Simulation summary

Task: estimate the SevenNet-0 (machine-learned potential) result for AgZn2BO4 (space group I-42m, #121).
Answer: lowest optical phonon frequency at Γ (imaginary shown as negative) 79.35 1/cm

Task: estimate the PET-MAD-S 1.6 (machine-learned potential) result for MgPt2In (space group P4/mmm, #123).
Answer: lowest optical phonon frequency at Γ (imaginary shown as negative) 83.03 1/cm

Task: estimate the PET-OMAD-S (machine-learned potential) result for SbInSe2 (space group R3m, #160) (on the lattice of AlInSe2).
Answer: lowest optical phonon frequency at Γ (imaginary shown as negative) 77.43 1/cm

Q: What does r²SCAN give for NiFe2ZnN (space group P4/mmm, #123)?
A: The lowest optical phonon frequency at Γ (imaginary shown as negative) is 112.5 1/cm.